Compound & Symmetry & System & Theory & Remark & Result \\
\hline
near-surface diffusion of F deeper into Si/Ti-terminated Ti$_5$Si$_3$(0001) & - & adsorbed fluorine at 10.4 atoms per nm² (5 per cell), only the most loosely bound atom leaving the adlayer, from its most favorable surface site to its most favorable site at most 2.15 Å below the surface & rev-vdW-DF2 + harmonic transition-state theory & not checked against measurements; metastable, as a structure with one of the layer's atoms under the surface lies lower & log10 of the rate constant in s⁻¹ (200 °C) 1.0; log10 of the rate constant in s⁻¹ (300 °C) 3.1; log10 of the rate constant in s⁻¹ (400 °C) 4.5 \\
clean (110) surface of InAs & - & neutral Al atom on In's site, 1.57 nm² simulation cell & ωB97M-V//r2SCAN+rVV10 & r2SCAN+rVV10 missed its lab check & segregation energy from the sixth atomic layer to the top atomic layer (negative if favourable) 0.27 eV; segregation energy from the sixth atomic layer to the second atomic layer (negative if favourable) -0.02 eV; segregation energy from the sixth atomic layer to the third atomic layer (negative if favourable) 0.00 eV; segregation energy from the sixth atomic layer to the fourth atomic layer (negative if favourable) 0.00 eV \\
Ir & Fm-3m & (210) surface, 15.5 Å slab, relaxed in the 1×1 cell, cut between atomic planes 0.86 Å apart, for the outermost Ir atom & r²SCAN & - & outward displacement from the bulk site -0.17 Å; lateral displacement from the bulk site 0.00 Å; Bader charge -0.06 e; shortest Ir-Ir distance 2.582 Å \\
clean In$_{0.5}$Ga$_{0.5}$As(110) & - & Cl atom (bonded to Ga of the surface) of reacted SiH2Cl2 (split into ClH2Si (on As) and Cl (on Ga)), surface coverage 0.69 nm⁻² & HSE06 ΔSCF on r2SCAN+rVV10 geometries & not checked against measurements; the alloy is an ordered stand-in; other products may be lower & core-level Cl 2p3/2 binding-energy shift (relative to Cl bonded to Si in gaseous SiH2Cl2) -3.69 eV \\